First-principles data

formula  theory  d(Zr-O) to the leaving ligand in the reactant [Å]  cumulative Wiberg-Mayer bond order of the leaving ligand to the remaining fragment  relaxed bond stiffness (inverse compliance) of the bond being cleaved [N/m]  QTAIM charge of the leaving ligand in the reactant [e]  bond snapping energy (electronic, unrelaxed fragments) [kJ/mol]
the gas-phase reaction ZrCl2(OH)2 → ZrCl2(OH) + OH  PBE0-D3(BJ)  1.891  1.09  382  -0.62  547